r²SCAN with HSE06's shift run on amorphous Ge37Sb32Te26Se5 (remark: a learned potential made the glass; this method failed a lab check: Tauc gap, between like materials) finished: calculated Tauc gap = 0.288 eV
r²SCAN with HSE06's shift run on a-Ge-Te-Sb-Sn (30 at.% Te, 10 at.% Sb and 10 at.% Sn, balance Ge) (remark: a learned potential made the glass; this method failed a lab check: Tauc gap, between like materials) finished: calculated Tauc gap = 0.251 eV
r²SCAN with HSE06's shift run on Al2O3/Y2O3-doped SiO2 glass (18.5 mol% Al2O3 and 4.9 mol% Y2O3) (remark: a learned potential made the glass) finished: calculated Tauc gap = 6.58 eV, n(633 nm) = 1.571
r²SCAN with HSE06's shift run on a-Pb0.5Bi0.28Nb0.12W0.1O1.52 (remark: a learned potential made the glass) finished: calculated Tauc gap = 3.12 eV, n(633 nm) = 2.178
r²SCAN with HSE06's shift run on amorphous silicon aluminum oxynitride (Al/(Si+Al) = 0.33, N/(N+O) = 0.3) (remark: a learned potential made the glass) finished: calculated Tauc gap = 5.33 eV, n(633 nm) = 1.697
r²SCAN with HSE06's shift run on amorphous Hf40Al30Zr16Ta14 oxide (remark: a learned potential made the glass) finished: calculated Tauc gap = 5.19 eV, n(633 nm) = 2.022
r²SCAN with HSE06's shift run on a-Ge0.13Sb0.25Te0.25Se0.37 (remark: a learned potential made the glass; this method failed a lab check: Tauc gap, between like materials) finished: calculated Tauc gap = 1.09 eV
r²SCAN with HSE06's shift run on a-Ti0.71Bi0.19W0.1O2 (remark: a learned potential made the glass) finished: calculated Tauc gap = 3.83 eV, n(633 nm) = 2.391
r²SCAN with HSE06's shift run on amorphous lanthanum zirconium oxynitride (Zr/(La+Zr) = 0.5, N/(N+O) = 0.5) (remark: a learned potential made the glass) finished: calculated Tauc gap = 2.96 eV, n(633 nm) = 2.473
r²SCAN with HSE06's shift run on a-Sn0.15As0.5Sb0.05Se0.3 (remark: a learned potential made the glass; this method failed a lab check: Tauc gap, between like materials) finished: calculated Tauc gap = 0.603 eV
r²SCAN with HSE06's shift run on a-Ge0.16Sb0.35Se0.49 (remark: a learned potential made the glass; this method failed a lab check: Tauc gap, between like materials) finished: calculated Tauc gap = 0.894 eV
r²SCAN with HSE06's shift run on a-Si0.79Al0.13Sr0.08O1.86 (remark: a learned potential made the glass) finished: calculated Tauc gap = 6.89 eV, n(633 nm) = 1.506
r²SCAN with HSE06's shift run on a-Ta0.58Bi0.27Zr0.15O2.16 (remark: a learned potential made the glass) finished: calculated Tauc gap = 4.34 eV, n(633 nm) = 2.135
r²SCAN with HSE06's shift run on a-Si0.45As0.25Se0.3 (remark: a learned potential made the glass; this method failed a lab check: Tauc gap, between like materials) finished: calculated Tauc gap = 1.63 eV
r²SCAN with HSE06's shift run on amorphous Si46Y25Al23B6 oxynitride with 30% N (remark: a learned potential made the glass) finished: calculated Tauc gap = 4.96 eV, n(633 nm) = 1.844
r²SCAN with HSE06's shift run on a-Al0.76Zr0.18Si0.06O1.62 (remark: a learned potential made the glass) finished: calculated Tauc gap = 5.68 eV, n(633 nm) = 1.783